{"formula": "gaseous H2O", "case": "10 Pa in 100 Pa of N2", "xc": "unimolecular rate theory on CCSD(T)//PBE0-D3(BJ)", "remark": "the same calculation in ωB97M-V missed its lab check on main-group rates", "log10 of the upper-bound overall first-order rate of one-step unimolecular decomposition in s⁻¹ at 100 °C": -60.2, "log10 of the upper-bound overall first-order rate of one-step unimolecular decomposition in s⁻¹ at 200 °C": -45.7, "log10 of the upper-bound overall first-order rate of one-step unimolecular decomposition in s⁻¹ at 300 °C": -36.3, "log10 of the upper-bound overall first-order rate of one-step unimolecular decomposition in s⁻¹ at 400 °C": -29.6}
{"formula": "gas-phase reaction AlF → Al + F", "xc": "a collision-limit estimate on PBE0-D3(BJ) with Lindemann falloff", "remark": "not checked against measurements", "log10(k_max / s⁻¹) at 300 °C in 100 Pa N2, with k_max an upper bound on the rate constant": -52.0}